First-principles data

a-HfO$_{2}$ slab with 6.7 surface OH per nm², reaction [C4H9S]* + ZrCl4 → Cl* + [C4H9S]ZrCl3 at a full inhibitor layer of butanethiol (bound by BuSH + OH* → C4H9S* + H2O; 3.3 per nm²), 1.19 nm² supercell, gas pressure 10 Pa | transition-state theory on rev-vdW-DF2//r²SCAN+rVV10 (remark: not checked against measurements; in the adsorbed product the ligand only bridges to the surface; no saddle was found; one patch of a glass that a learned potential made; the products lie above the transition state; with estimated vibrations) | log₁₀ of the net reaction rate per surface site (s⁻¹) at 150 °C, side reactions ignored 1.9 | log₁₀ of the net reaction rate per surface site (s⁻¹) at 250 °C, side reactions ignored 3.2 | log₁₀ of the net reaction rate per surface site (s⁻¹) at 350 °C, side reactions ignored 3.6
clean copper (111) surface, RuO4 adsorbed on a full inhibitor layer of 1-octanethiol (bound by OctSH → C8H17S* + ½ H2; 6.1 per nm²), 1.48 nm² supercell | transition-state theory on optB88-vdW//r²SCAN+rVV10 (remark: not checked against measurements; with estimated vibrations) | Arrhenius activation energy of molecular desorption at 250 °C 0.67 eV | log10 k$_{des}$ (k$_{des}$ in s⁻¹) for desorption of the intact molecule at 150 °C 7.4 | log10 k$_{des}$ (k$_{des}$ in s⁻¹) for desorption of the intact molecule at 250 °C 8.9 | log10 k$_{des}$ (k$_{des}$ in s⁻¹) for desorption of the intact molecule at 350 °C 10.0
amorphous SiO2 with 4.1 OH per nm², reaction [C4H9O3P]H* + Hf(MeCp)2Me(OMe) → [C4H9O3P]Hf(MeCp)2(OMe)* + CH4 (Hf(MeCp)2Me(OMe) = methoxo(methyl)bis(methylcyclopentadienyl)hafnium) at a full inhibitor layer of butylphosphonic acid (bound by BuPO3H2 + OH* → PC4H10O3* + H2O; 3.4 per nm²), 1.45 nm² cell, gas at 10 Pa | transition-state theory on r²SCAN+rVV10 (remark: not checked against measurements; from a constrained structure, not a true saddle; one patch of a glass that a learned potential made; the slab has a lower form; the top may be a constrained point on the way into the layer; with estimated vibrations) | log10 of the first-order pre-exponential factor for reaction of the adsorbed species in s⁻¹ at 250 °C 12.0 | log10 of the first-order rate constant for reaction of the adsorbed species, in s⁻¹, at 250 °C -1.8 | log10 of the reactive uptake coefficient at 250 °C -13.0
bare W(110), tetrakis(ethylmethylamido)hafnium adsorbed on a full inhibitor layer of butanethiol (bound by BuSH → C4H9S* + ½ H2; 6.1 per nm²), 1.48 nm² cell, gas at 10 Pa | transition-state theory on optB88-vdW//r²SCAN+rVV10 (remark: not checked against measurements; with estimated vibrations) | common logarithm of the fraction of sites occupied by the intact molecule at equilibrium at 250 °C, disregarding reactions -9.7
clean molybdenum (110) surface, reaction [C12H28NSi]* + MoCl5 → Cl* + [C12H28NSi]MoCl4* at a full inhibitor layer of (dimethylamino)dimethyl(octyl)silane (bound by SiMe2(nOct)(NMe2) → SiC12H28N* + ½ H2; 2.6 per nm²), 1.54 nm² supercell | optB88-vdW//r²SCAN+rVV10 (remark: not checked against measurements) | energy change of reaction from isolated reactants to adsorbed products -1.50 eV
pristine (100) surface of TiN, Mo(CO)6 adsorbed on a full inhibitor layer of HCOOH (bound by HCOOH → CHO2* + ½ H2; 5.6 per nm²), less one molecule per cell,, 1.78 nm² supercell | r²SCAN+rVV10 (remark: its electronic state is in doubt) | shortest adsorbate–surface O–Ti distance (O of the adsorbate, Ti of the surface) 2.24 Å | height of the precursor Mo atom above the topmost heavy atom of the undisturbed layer 2.6 Å | Bader charge of the adsorbate -0.06 e
clean ruthenium (0001) surface, reaction [C2H3O2]* + Ru(acac)2(CO)2 → [C2H3O2]Ru(acac)2(CO)* + CO (Ru(acac)2(CO)2 = bis(acetylacetonato)dicarbonylruthenium) at a full inhibitor layer of acetic acid (bound by AcOH → C2H3O2* + ½ H2; 7.6 per nm²), 1.57 nm² supercell, gas pressure 10 Pa | transition-state theory on optB88-vdW//r²SCAN+rVV10 (remark: not checked against measurements; a higher saddle may lie on the way; from a constrained structure, not a true saddle; with estimated vibrations) | activation energy of the reaction from the adsorbed state, from the local Arrhenius slope at 250 °C 2.52 eV | log10 of the first-order rate constant for reaction of the adsorbed species, in s⁻¹, at 250 °C -12.9 | log10 of the reverse rate constant in s⁻¹ at 250 °C 1.3 | log10 of the reactive uptake coefficient at 250 °C -25.9
amorphous Si3N4 with 4.3 NH2 and 4.3 NH per nm², bis(1-dimethylamino-2-propoxo)copper adsorbed, 2.33 nm² cell | r²SCAN+rVV10 (remark: not checked against measurements; one patch of a glass that a learned potential made; the slab has a lower form) | E$_{ads}$ of the molecule (negative = bound) -1.33 eV
clean iridium (111) surface, reaction C4H9S* → C4H9* + S* at a full inhibitor layer of butanethiol (bound by BuSH → C4H9S* + ½ H2; 5.7 per nm²), 1.59 nm² supercell | transition-state theory on rev-vdW-DF2//r²SCAN+rVV10 (remark: r2SCAN+rVV10 missed its lab check on layers' densities and losses; the loss may only thin the layer; the product can fall back, so it assumes a further step that takes 1 s; the products may lie far above their lowest places; with estimated vibrations) | log₁₀ of the net reaction rate per surface site (s⁻¹) at 150 °C, side reactions ignored -1.0 | log₁₀ of the net reaction rate per surface site (s⁻¹) at 250 °C, side reactions ignored -0.9 | log₁₀ of the net reaction rate per surface site (s⁻¹) at 350 °C, side reactions ignored -0.8 | log₁₀ of the net reaction rate per surface site (s⁻¹) at 450 °C, side reactions ignored -0.7
a-Al$_{2}$O$_{3}$ (7.2 OH/nm²) bearing O-Mo(PhEt)(PhEt·H)* formed by O-H* + Mo(PhEt)2 → O-Mo(PhEt)(PhEt·H)*, reaction Mo(PhEt)(PhEt·H)* + H2 → MoH(PhEt)* + PhEt·H2, 2.22 nm² supercell, gas pressure 10 Pa | transition-state theory on optB88-vdW//r²SCAN+rVV10 (remark: not checked against measurements; a lower path may exist; a spin crossing wasn't calculated; a structure isn't fully relaxed; an unconfirmed saddle; its electronic state is in doubt; one patch of a glass that a learned potential made; the saddle may be that of another motion; the slab has a lower form; with estimated vibrations) | log₁₀ of the net reaction rate per surface site (s⁻¹) at 150 °C, side reactions ignored -15.8 | log₁₀ of the net reaction rate per surface site (s⁻¹) at 250 °C, side reactions ignored -11.1 | log₁₀ of the net reaction rate per surface site (s⁻¹) at 350 °C, side reactions ignored -8.0 | log₁₀ of the net reaction rate per surface site (s⁻¹) at 450 °C, side reactions ignored -5.8